DFT results

| compound | symmetry | method | result |
|---|---|---|---|
| CdHCl | P21/c | DFT-r2SCAN | electron mass (along b) 0.28 m_e; electron mass (at 11° from the normal to the ab plane) 0.41 m_e; electron mass (at 11° from a) 0.42 m_e |
| rhombohedral CsNbBr3Cl3 | R3m | r2SCAN+rVV10 | electron mass (in the ab plane) 2.0 m_e; electron mass (along c) 2.2 m_e |
| tetragonal Rb2BaH4 | I-42d | DFT-r2SCAN | electron mass (in the ab plane) 0.99 m_e; electron mass (along c) 1.2 m_e |
| Rb3Sc3USe8 | R-3m | r2SCAN+rVV10 | electron mass (in the ab plane) 1.8 m_e |